Calculated properties

- BaCaAu2P2 (space group #164): PBEsol GH 39.90 GPa, Young's modulus E in the Hill approximation 101.1 GPa, C11 158.8 GPa, C12 55.81 GPa, C13 42.42 GPa, C33 86.74 GPa
- Co2Pt2IrAl (space group #99): MACE-MPA-0 (machine-learned potential) GH 96.92 GPa, Young's modulus E in the Hill approximation 254.5 GPa, C11 368.9 GPa, C12 125.5 GPa, C13 194.6 GPa, C33 274.3 GPa
- Mg3CuGa2Al3 (space group #189): SevenNet-0 (machine-learned potential) GH 13.67 GPa, Young's modulus E in the Hill approximation 38.23 GPa, C11 85.06 GPa, C12 54.06 GPa, C13 53.36 GPa, C33 75.14 GPa
- InZn3GaSe6 (space group #160): rVV10 GH 17.50 GPa, Young's modulus E in the Hill approximation 46.91 GPa, C11 82.51 GPa, C12 39.89 GPa, C13 28.99 GPa, C33 79.98 GPa
- RbAg2YCl6 (space group R-3): PBEsol GH 5.20 GPa, Young's modulus E in the Hill approximation 13.97 GPa, C11 26.12 GPa, C12 13.74 GPa, C13 8.93 GPa
- SrSnZnSb2 (space group #36): PET-MAD-S 1.6 (machine-learned potential) GH 21.64 GPa, Young's modulus E in the Hill approximation 54.78 GPa, VRH Poisson's ratio 0.266, speed of sound (longitudinal, polycrystalline) 3.405 km s⁻¹, transverse elastic wave velocity in the polycrystal 1.924 km s⁻¹, Debye temperature from elastic wave velocities 206.7 K
- La2S2Se (space group #71): PET-OMAD-S (machine-learned potential) GH 11.08 GPa, Young's modulus E in the Hill approximation 30.13 GPa, VRH Poisson's ratio 0.359, speed of sound (longitudinal, polycrystalline) 3.435 km s⁻¹, transverse elastic wave velocity in the polycrystal 1.609 km s⁻¹, Debye temperature from elastic wave velocities 168.7 K
- Ta3WMo2 (space group #123): EAM (force field) GH 91.95 GPa, Young's modulus E in the Hill approximation 242.8 GPa, C11 324.6 GPa, C12 174.8 GPa, C13 175.4 GPa, C33 325.6 GPa
- Ruddlesden–Popper Cs3Cd2Cl7: SevenNet-0 (machine-learned potential) GH 8.76 GPa, Young's modulus E in the Hill approximation 23.29 GPa, C11 37.45 GPa, C12 13.81 GPa, C13 15.69 GPa, C33 39.00 GPa
- Ag2HgSnS2TeSe (space group #8): PBEsol GH 13.50 GPa, Young's modulus E in the Hill approximation 37.27 GPa, maximum phonon frequency at Γ (simulation cell) 295.4 cm⁻¹, ΔE_mix vs. Fmm2 Ag2HgSnS2Se2 and Fmm2 Ag2HgSnS2Te2 -0.677 meV/atom, VRH Poisson's ratio 0.380, speed of sound (longitudinal, polycrystalline) 3.345 km s⁻¹
- ZrTiSi2 (space group P21/m): SevenNet-l3i5 (machine-learned potential) GH 73.05 GPa, Young's modulus E in the Hill approximation 187.1 GPa, energy per atom referenced to the Pmn21 structure 11.58 meV/atom, VRH Poisson's ratio 0.280, speed of sound (longitudinal, polycrystalline) 6.991 km s⁻¹, transverse elastic wave velocity in the polycrystal 3.862 km s⁻¹
- ZnAgCl3 (space group #162): PBEsol GH 5.85 GPa, Young's modulus E in the Hill approximation 16.36 GPa, C11 69.54 GPa, C12 41.14 GPa, C13 10.81 GPa